Crystal  System  Method  Remark  Result
Ge(100)-(2×1), SH + H on every dimer, non-alternating (all SH on the same side of the dimer row)  reaction S-H* + AlMe3 → S-AlMe2* + CH4 (first ligand exchange), 1.28 nm² cell  r²SCAN+rVV10  -  TS distance between the H and C atoms that become bonded 1.64 angstrom; TS distance between the Al and S atoms that become bonded 2.47 angstrom; d(S–H) at the TS (bond cleaved) 1.54 angstrom; d(Al–C) at the TS (bond cleaved) 2.07 angstrom; lower bound on the imaginary vibrational wavenumber of the transition state 769 1/cm
Si(100)(2×1) with two I atoms per dimer (one on each Si)  etch step (*Si)2(*SiI)SiI + MeOH(g) → (*Si)2(*SiI)Si(OCH3) + HI(g) (MeOH replacing I), 1.18 nm² cell  transition-state theory on r²SCAN+rVV10  this method missed its lab check on barriers; includes the strain of a crowded layer  log10 of the reaction rate per free site in s⁻¹ from the gas phase at 1 Torr and 25 °C -24.1; log10 of the reaction rate per free site in s⁻¹ from the gas phase at 1 Torr and 250 °C -13.7; log10 of the reaction rate per free site in s⁻¹ from the gas phase at 1 Torr and 600 °C -7.9; base-10 logarithm of the first-order rate constant in s⁻¹ for reaction of the adsorbed reactant at 25 °C -18.3; base-10 logarithm of the first-order rate constant in s⁻¹ for reaction of the adsorbed reactant at 250 °C -6.4; base-10 logarithm of the first-order rate constant in s⁻¹ for reaction of the adsorbed reactant at 600 °C -0.1
bare Rh(111) surface  P atom (bonded to 3 Cl, and to Rh of the surface) of intact adsorbed PCl3, coverage 1.01 per nm²  PBEsol ΔSCF on r²SCAN+rVV10 geometries  not checked against measurements; at best metastable, as a reacted form is lower  XPS chemical shift of P 2p3/2 vs. P bonded to 3 Cl in PCl3(g) (adsorbate-free surface work function added) -2.57 eV
amorphous In-Ga-Zn oxide (In:Ga:Zn = 2:3:1)  O atom (neighbours In at 2.10 Å (which has 5 O), In at 2.13 Å (5 O), In at 2.22 Å (6 O), In at 2.31 Å (6 O)), defect-free, quenched sample 2, 1 eV broadening, energy scale calibrated to ZnO's measured peak  r²SCAN with half a core hole  such values missed their lab check; a learned potential made the glass  O K-edge absorption onset at a cross section of 0.25 Mb 531.78 eV; O K-edge absorption centroid position in the 528–548 eV window 538.40 eV; 1st peak energy in O K-XANES (of 4 peaks) 533.2 eV; E_peak (O K-edge XAS, 2nd of 4 peaks) 537.3 eV; position of the 3rd of 4 oxygen K-edge X-ray absorption peaks 538.9 eV; O K-edge XAS peak position (4th of 4 peaks) 544.5 eV